First-principles data

Calculations on an O atom (bonded to 4 Zn at 1.88 to 2.33 Å) in amorphous indium gallium zinc oxide with an atomic ratio of In:Ga:Zn = 1:2:1 (quenched structure 3, no defects) with r2SCAN meta-GGA (remark: such values missed their lab check; a learned potential made the glass) yield a ¹⁷O QCC (C_Q) of 2.45 MHz and an EFG asymmetry parameter η of 0.69.
Calculations on an O atom (bonded to 2 In and 1 Zn; 3.99 Å from the defect) at an O vacancy (charge +2; the missing O was bonded to 1 In, 1 Ga and 1 Zn; nearest metals Zn at 2.1 Å, In at 2.5 Å, Ga at 3.0 Å, Ga at 3.1 Å and Ga at 3.5 Å) in amorphous InGaZnO4 (cooled at 270 K/ps) with LAK on r²SCAN geometries (remark: such values missed their lab check; a learned potential made the glass) yield a ¹⁷O QCC (C_Q) of 4.71 MHz.